Calculated properties

At the r²SCAN-L level, tetragonal CaHfNbIr2 (I-4m2) shows an electronic DOS in a window of about ±0.2 eV centered on the Fermi energy of 0.586 states/eV per atom.
At the r2SCAN meta-GGA level, orthorhombic LaPd4Au (Cmmm) shows an electronic DOS in a window of about ±0.2 eV centered on the Fermi energy of 0.468 states/eV per atom, a free-carrier plasma energy averaged over all directions of 4.057 eV and an orientation-averaged ρλ product of 16.78 10⁻¹⁶ Ω m².
According to DFT (PBEsol), tetragonal CaAl3Au4 (P4/mmm) (on the lattice of CaMg3Au4) has an electronic DOS in a window of about ±0.2 eV centered on the Fermi energy of 0.357 states/eV per atom.
According to LDA (VWN), rhombohedral VS2 (R-3m) (on the lattice of NbS2) has an electronic DOS in a window of about ±0.2 eV centered on the Fermi energy of 0.623 states/eV per atom, a mean Fermi velocity ⟨vF⟩ of 1.858 10⁵ m/s, a spin polarization ratio near the Fermi energy of 23.32 % and a largest local magnetic moment (spin contribution) of 0.791 μB.